With transition-state theory on optB88-vdW//r2SCAN+rVV10, we obtain for the reaction Ru(tmm)(CO)3 → Ru(tmm)(CO)2* + CO* (Ru(tmm)(CO)3 = tricarbonyl(trimethylenemethane)ruthenium) at a full inhibitor layer of trichloro(propyl)silane (bound by Si(nPr)Cl3 → SiC3H7Cl* + 2 Cl*; 1.3 per nm²), less one molecule per cell, on bare Ru(0001) (1.57 nm² cell, gas at 10 Pa) (remark: not checked against measurements; the inhibitors move aside, over an unknown barrier; the product can fall back, so it assumes a further step that takes 1 s; with estimated vibrations) a common logarithm of the net per-site reaction rate in s⁻¹ at 150 °C, competition from other reactions ignored of 3.6, a common logarithm of the net per-site reaction rate in s⁻¹ at 250 °C, competition from other reactions ignored of 3.0 and a common logarithm of the net per-site reaction rate in s⁻¹ at 350 °C, competition from other reactions ignored of 2.5.
Calculations on the reaction MoO2Cl* + H2 → (MoO2Cl·H2)* (with its H-H bond parted) on hydroxylated monoclinic ZrO2(-111), with 4.5 bridging OH per nm², carrying the product of O-H* + MoO2Cl2 → O-MoO2Cl* + HCl (surface cell area 1.33 nm², p = 10 Pa) with transition-state theory on rev-vdW-DF2//r2SCAN+rVV10 (remark: not checked against measurements; a structure isn't fully relaxed; the precursor's own reaction is doubtful; the product can fall back, so it assumes a further step that takes 1 s; with estimated vibrations) yield a common logarithm of the net per-site reaction rate in s⁻¹ at 150 °C, competition from other reactions ignored of -18.8, a common logarithm of the net per-site reaction rate in s⁻¹ at 250 °C, competition from other reactions ignored of -15.9, a common logarithm of the net per-site reaction rate in s⁻¹ at 350 °C, competition from other reactions ignored of -15.2 and a common logarithm of the net per-site reaction rate in s⁻¹ at 450 °C, competition from other reactions ignored of -14.7.
Calculations on the reaction butanal → C4H7O* + H* (by C-H scission, on the surface's metal atoms) on bare TiN(100) surface (surface cell area 1.16 nm², p = 10 Pa) with transition-state theory on optB88-vdW//r2SCAN+rVV10 (remark: r2SCAN+rVV10 missed its lab check on sticking probabilities; assumes that the H is carried off) yield a common logarithm of the net per-site reaction rate in s⁻¹ at 150 °C, competition from other reactions ignored of 2.5, a common logarithm of the net per-site reaction rate in s⁻¹ at 250 °C, competition from other reactions ignored of 3.1, a common logarithm of the net per-site reaction rate in s⁻¹ at 350 °C, competition from other reactions ignored of 2.5 and a common logarithm of the net per-site reaction rate in s⁻¹ at 450 °C, competition from other reactions ignored of 2.1.
With transition-state theory on rev-vdW-DF2//r2SCAN+rVV10, we obtain for the reaction Hf(NMe2)4 → C8H23HfN4* + H* (by C-H scission; Hf(NMe2)4 = tetrakis(dimethylamido)hafnium) at a full inhibitor layer of thiophene (bound by thiophene → C4H4S*; 2.7 per nm²) on bare W(110) surface (surface cell area 1.48 nm², p = 10 Pa) (remark: not checked against measurements; assumes that the H is carried off; with estimated vibrations) a common logarithm of the net per-site reaction rate in s⁻¹ at 150 °C, competition from other reactions ignored of -7.8, a common logarithm of the net per-site reaction rate in s⁻¹ at 250 °C, competition from other reactions ignored of -7.6 and a common logarithm of the net per-site reaction rate in s⁻¹ at 350 °C, competition from other reactions ignored of -7.4.
With transition-state theory on r2SCAN+rVV10, we obtain for the reaction Si-H* + Ru(PhEt)(Et-chd) → Si-Ru(PhEt)(Et-chd·H)* (Ru(PhEt)(Et-chd) = (1-ethyl-1,4-cyclohexadiene)(ethylbenzene)ruthenium) on Si(100)-(2×1) with two H per dimer, one on each dimer atom (surface cell area 1.18 nm², p = 10 Pa) (remark: this method missed its lab check on sticking probabilities; a lower path may exist; crowded by its periodic images; the product can fall back, so it assumes a further step that takes 1 s; with estimated vibrations) a common logarithm of the net per-site reaction rate in s⁻¹ at 150 °C, competition from other reactions ignored of -14.2, a common logarithm of the net per-site reaction rate in s⁻¹ at 250 °C, competition from other reactions ignored of -12.3, a common logarithm of the net per-site reaction rate in s⁻¹ at 350 °C, competition from other reactions ignored of -11.1 and a common logarithm of the net per-site reaction rate in s⁻¹ at 450 °C, competition from other reactions ignored of -11.5.
With transition-state theory on r2SCAN+rVV10, we obtain for the reaction O-H* + MoO2Cl2 → O-MoO2Cl* + HCl at a full inhibitor layer of methanethiol (bound by MeSH + OH* → CH3S* + H2O; 4.5 per nm²) on amorphous Al2O3 with 7.2 OH per nm² (1.11 nm² cell, gas at 10 Pa) (remark: not checked against measurements; one patch of a glass that a learned potential made; the slab has a lower form; with estimated vibrations) a common logarithm of the net per-site reaction rate in s⁻¹ at 250 °C, competition from other reactions ignored of -3.8, a common logarithm of the net per-site reaction rate in s⁻¹ at 400 °C, competition from other reactions ignored of -3.0 and a common logarithm of the net per-site reaction rate in s⁻¹ at 550 °C, competition from other reactions ignored of -2.5.
With transition-state theory on r2SCAN+rVV10, we obtain for the reaction O-H* + Hf(NMe2)4 → O-Hf(NMe2)3* + HNMe2 (Hf(NMe2)4 = tetrakis(dimethylamido)hafnium) at a full inhibitor layer of tris(dimethylamino)(methyl)silane (bound by SiMe(NMe2)3 + H* → SiC5H15N2* + C2H7N; 1.4 per nm²) on OH-terminated amorphous SiO2 (4.1 OH nm⁻²) (surface cell area 1.45 nm², p = 10 Pa) (remark: not checked against measurements; one patch of a glass that a learned potential made; the slab has a lower form; with estimated vibrations) a common logarithm of the net per-site reaction rate in s⁻¹ at 150 °C, competition from other reactions ignored of -2.3, a common logarithm of the net per-site reaction rate in s⁻¹ at 250 °C, competition from other reactions ignored of -3.0 and a common logarithm of the net per-site reaction rate in s⁻¹ at 350 °C, competition from other reactions ignored of -3.4.
With transition-state theory on HSE06-D3(BJ)//r2SCAN+rVV10, we obtain for the reaction O-[C4H12NSi]* + Ru(EtCp)2 → O-Ru(EtCp)* + [C4H12NSi]EtCp (Ru(EtCp)2 = bis(ethylcyclopentadienyl)ruthenium) at a full inhibitor layer of bis(dimethylamino)dimethylsilane (bound by SiMe2(NMe2)2 + H* → SiC4H12N* + C2H7N; 3.1 per nm²) on OH-terminated amorphous Ta2O5 (4.7 OH nm⁻²) (surface cell area 1.27 nm², p = 10 Pa) (remark: not checked against measurements; from a constrained structure, not a true saddle; one patch of a glass that a learned potential made; the final products' energy is unknown; the slab has a lower form; with estimated vibrations) a common logarithm of the net per-site reaction rate in s⁻¹ at 150 °C, competition from other reactions ignored of -68.0, a common logarithm of the net per-site reaction rate in s⁻¹ at 250 °C, competition from other reactions ignored of -55.5 and a common logarithm of the net per-site reaction rate in s⁻¹ at 350 °C, competition from other reactions ignored of -46.9.
Calculations on the reaction 2 CH3S* → (CH3S)2 at a full inhibitor layer of methanethiol (bound by MeSH → CH3S* + ½ H2; 6.1 per nm²) on bare Cu(111) (1.48 nm² cell) with transition-state theory on rev-vdW-DF2//r2SCAN+rVV10 (remark: r2SCAN+rVV10 missed its lab check on layers' densities and losses; with estimated vibrations) yield a common logarithm of the net per-site reaction rate in s⁻¹ at 150 °C, competition from other reactions ignored of -8.3, a common logarithm of the net per-site reaction rate in s⁻¹ at 250 °C, competition from other reactions ignored of -3.4, a common logarithm of the net per-site reaction rate in s⁻¹ at 350 °C, competition from other reactions ignored of -0.2 and a common logarithm of the net per-site reaction rate in s⁻¹ at 450 °C, competition from other reactions ignored of 2.1.
Calculations on the reaction N-H* + HfCl4 → N-HfCl3* + HCl at a full inhibitor layer of butanoic acid (bound by nPrCOOH + NH2* → C4H7O2* + NH3; 4.3 per nm²) on NH2/NH-terminated amorphous Si3N4 (4.3 NH2/nm², 4.3 NH/nm²) (surface cell area 1.16 nm², p = 10 Pa) with transition-state theory on HSE06-D3(BJ)//r2SCAN+rVV10 (remark: not checked against measurements; from a constrained structure, not a true saddle; its edge-sharing tetrahedra may be unusually reactive; one patch of a glass that a learned potential made; the slab has a lower form; the true top may be higher; with estimated vibrations) yield a common logarithm of the net per-site reaction rate in s⁻¹ at 150 °C, competition from other reactions ignored of -4.5, a common logarithm of the net per-site reaction rate in s⁻¹ at 250 °C, competition from other reactions ignored of -3.0 and a common logarithm of the net per-site reaction rate in s⁻¹ at 350 °C, competition from other reactions ignored of -2.8.
With transition-state theory on r2SCAN+rVV10, we obtain for the reaction SiMe3(NMe2) → SiC5H15N(H)* (in which the surface's O-H bond parts, with what it took from the surface in brackets; SiMe3(NMe2) = (dimethylamino)trimethylsilane) on GaN(0001), with OH on three in four of the top Ga atoms and H2O on the rest (1.05 nm² cell, gas at 10 Pa) (remark: this method missed its lab check on sticking probabilities; no saddle was found; the polar slab has an unscreened field; the product can fall back, so it assumes a further step that takes 1 s; the slab has a lower form) a common logarithm of the net per-site reaction rate in s⁻¹ at 150 °C, competition from other reactions ignored of -5.3, a common logarithm of the net per-site reaction rate in s⁻¹ at 250 °C, competition from other reactions ignored of -7.0, a common logarithm of the net per-site reaction rate in s⁻¹ at 350 °C, competition from other reactions ignored of -8.2 and a common logarithm of the net per-site reaction rate in s⁻¹ at 450 °C, competition from other reactions ignored of -9.0.
Calculations on the reaction Mo(PhEt)2 → Mo(PhEt)* + PhEt* (Mo(PhEt)2 = bis(ethylbenzene)molybdenum) at a full inhibitor layer of aniline (bound by aniline → C6H6N* + ½ H2; 2.6 per nm²) on bare Mo(110) surface (surface cell area 1.54 nm², p = 10 Pa) with transition-state theory on optB88-vdW//r2SCAN+rVV10 (remark: not checked against measurements; a structure isn't fully relaxed; from a constrained structure, not a true saddle; its electronic state is in doubt; the final products' energy is unknown; the inhibitors move aside, over an unknown barrier; with estimated vibrations) yield a common logarithm of the net per-site reaction rate in s⁻¹ at 150 °C, competition from other reactions ignored of -60.5, a common logarithm of the net per-site reaction rate in s⁻¹ at 250 °C, competition from other reactions ignored of -49.1 and a common logarithm of the net per-site reaction rate in s⁻¹ at 350 °C, competition from other reactions ignored of -41.4.